According to HSE, TaMoNiPt in Pmmm, No. 47 has a formation enthalpy of -0.32 eV/atom.
According to r²SCAN, Cs3AuBr2 in I4/mmm has a formation enthalpy of -1.51 eV/atom.
At the r2SCAN+D3(BJ)+SOC level, Nb6ReAl in Pm-3, No. 200 shows a formation enthalpy of -0.24 eV/atom.
At the r²SCAN level, Al6C3TeS2 in C2 shows a formation enthalpy of -0.49 eV/atom.
At the GGA-PBEsol level, Ba2LaBiO6 in R-3, No. 148 shows a formation enthalpy of -2.45 eV/atom.
At the GGA-PBEsol level, Y3Ru2Ni in P4/mmm, No. 123 shows a formation enthalpy of -0.31 eV/atom.
At the optB88-vdW level, Pt8Pd3Au in C2/m, No. 12 (remark: doubtful: it includes the strain energy of another functional's geometry) shows a formation enthalpy of 0.02 eV/atom.
At the mBEEF level, LiBa2AgBr6 in R3, No. 146 (remark: doubtful: it includes the strain energy of another functional's geometry) shows a formation enthalpy of -1.97 eV/atom.
According to r2SCAN+D3(BJ), W2MoS6 in Cm, No. 8 has a formation enthalpy of -1.02 eV/atom.
At the PET-OMAD-S (machine-learned potential) level, Rh3Al in I4/mmm shows a formation enthalpy of -0.50 eV/atom.
According to r2SCAN+rVV10+SOC, AuCu2Zn in I4/mmm, No. 139 has a formation enthalpy of -0.13 eV/atom.
According to r2SCAN-L, TaRu2Cu in I-4m2 has a formation enthalpy of -0.04 eV/atom.
According to HSE, Au5Ag in P-6m2, No. 187 has a formation enthalpy of 0.00 eV/atom.
At the SevenNet-l3i5 (machine-learned potential) level, LuAg2In in I4/mmm, No. 139 shows a formation enthalpy of -0.35 eV/atom.
At the HSE level, KNaHgTe2 in I-4m2, No. 119 shows a formation enthalpy of -0.78 eV/atom.
According to r²SCAN, TiAuZn2 in P4/mmm, No. 123 has a formation enthalpy of -0.25 eV/atom.